DFT results

## rock-salt InN (Fm-3m), -1.6% biaxial strain in the (110) plane
PBEsol results
remark: doubtful: the gap is so narrow that the bands may be crossed or inverted
theoretical smallest direct gap: 0.898 eV
experiment: unstrained InN (wurtzite, P63mc): band gap 0.7 eV (298 K, approximate)

## trigonal Zn2SeTe (P3m1)
r2SCAN+rVV10 results
theoretical smallest direct gap: 0.985 eV
experiment: ZnSe0.5Te0.5 (alloy, F-43m): band gap 2.12 eV

## LuIn2GaN4 (P3m1)
LAK results
theoretical smallest direct gap: 1.185 eV

## hexagonal Ga2S3 (P61), +2% biaxial strain in the (0001) plane, other dimensions held
DD-r2SCANH results
theoretical smallest direct gap: 3.478 eV
experiment: unstrained Ga2S3 (Cc): band gap 3.2 eV

## orthorhombic Cd2SrO3 (Immm), with the lattice vectors of SrZn2O3
DD-r2SCANH results
theoretical smallest direct gap: 3.518 eV

## Ge2Bi2S5 (P-3m1)
HSE06 results
theoretical smallest direct gap: 1.032 eV

## tetragonal Mg4NaSb3 (P4/mmm), pressure: 2 GPa
HISS+SOC results
theoretical smallest direct gap: 1.311 eV

## cubic BiHgMgLi (F-43m)
r2SCAN+D3(BJ) results
theoretical smallest direct gap: 0.185 eV

## trigonal Zn2CdO3 (P31m)
HSE06 results
theoretical smallest direct gap: 1.774 eV

## monoclinic GaIn3Se3S (Cm), pressure: 6 GPa
mTASK results
theoretical smallest direct gap: 1.791 eV

## LiTiPdIn (F-43m)
DD-RSH-CAM results
theoretical smallest direct gap: 1.189 eV

## cubic AlCoVLi (F-43m), (001) in-plane biaxial strain of -2.4%
HSE06 results
theoretical smallest direct gap: 1.249 eV
energy relative to the unstrained cell: 13.18 meV/atom
mean in-plane stress, positive in tension: -7.827 GPa